Calculated properties

According to DD-RSH-CAM, Ru on Ti's site in rutile TiO2 [P42/mnm] (remark: less sure for a partly filled d or f shell) has a (+/0) CTL above the VBM of 1.85 eV, a donor ionization energy (+/0) of 2.22 eV, an acceptor ionization energy (0/-) of 2.45 eV, a (0/-) CTL below the CBM of 1.63 eV, a (-/2-) CTL above the VBM of 3.17 eV and a (-/2-) CTL below the CBM of 0.90 eV.
At the DD-PBE0 on HSE06 geometries level, gold at the zinc position in wurtzite zinc oxide (charge 0, spin 1/2, about Cs symmetry, nucleus: O with 3 Zn at 1.94 to 2.02 Å and 1 Au at 2.04 Å, 2.04 Å from the atom with the most spin, mean of 2 alike) shows an isotropic ¹⁷O hyperfine constant A_iso of -10.7 MHz, an anisotropic part b of the ¹⁷O hyperfine interaction (A∥ = a_iso + 2b) of -15.9 MHz, a ¹⁷O quadrupolar coupling constant C_Q of -3.40 MHz and a Voronoi spin population of the atom of 0.090 electrons.
According to RPBE ΔSCF on r2SCAN+rVV10 geometries, a Cl atom (bonded to Hf; one of 2 alike) of intact adsorbed HfCl4 on Al(111) (clean surface) (surface coverage 0.91 nm⁻²) (remark: its lab check passed, but had no case like this) has a Cl 2p3/2 binding energy (referenced to the Fermi level, calibrated to one measured line) of 198.61 eV.
According to optB88-vdW//rev-vdW-DF2, the reaction CH3C(CH3)NC(CH3)N* → CH3C(CH2)NC(CH3)N* + H* on Al/Ni-terminated NiAl(110) (remark: not checked against measurements) has a reaction energy relative to isolated adsorbed species, without coadsorbate interactions of 0.04 eV.
At the ωB97M-V/C-PCM//B3LYP-D4 level, the aqueous oxidation of the Si-H bond of Si(SiH3)(CH3)(OH)-H (a cluster model of silicon with carbon) by H2O2 (stepwise oxidative pathway, 1 M etchant, 3 added explicit waters) (remark: this method missed its lab check; the change with temperature is unreliable) shows a decadic logarithm of the Eyring–Polanyi rate per bond in s⁻¹ at 80 °C with etchant at 1 mol dm⁻³ of -6.7.
According to r2SCAN+rVV10, adsorbed Sn cluster of size n = 3 on Co(0001) (adsorbed without reacting with the surface) (remark: this method missed its lab check) has an energy of the heaped or upright form less the flat-lying form of 1.73 eV.
According to ωB97X-D3(BJ), the gas-phase abstraction Ni(acac)2 + H → Ni(CH3C(O)CHC(CH2)O)(acac) + H2 (acac: acetylacetonate) has a distance between the two newly bonded H atoms in the second product of 0.76 Å and a second-product Mayer bond order for the new H-H bond of 1.00.
At the PBEsol on r2SCAN geometries level, interstitial Co in amorphous Al2O3 (q = +3, midgap Fermi level, mean over the most stable site in each supercell) (remark: not checked against measurements; a learned potential made the glass; an electronic state is unsure) shows an incorporation energy with respect to bulk Co of 3.95 eV and a dissolution energy with respect to a free Co atom of -1.87 eV.